Computed values

formula, space group, system, method, Bader charge of Ga (in the lowest state) [e], magnetic moment of Ga (in the lowest state) [μB], relaxation volume (in the lowest state) [Å³], shortest Ga-Ru distance (in the lowest state) [Å], shortest Ga-Al distance (in the lowest state) [Å]
Ru2Al3, #139, "gallium diffusing by the vacancy mechanism, on Al's site, paired with a vacancy of Al", r²SCAN, 0.33, 0, -6.1, 2.59, 2.83